r2SCAN meta-GGA predicts that an O vacancy with added 2 H near the interface of amorphous HfO2 on amorphous SiO2 (2.0 Å into the amorphous HfO2 from interface 1) (remark: one site in one model; the defect moves or rebonds away from this site; a lower structure may be missing; the passivant doesn't stay bonded at the defect; an unsure charge correction; not checked against measurements) has a binding energy (positive if bound) relative to 2 free H atoms (Fermi level at the VBM of amorphous HfO2) of 8.31 eV.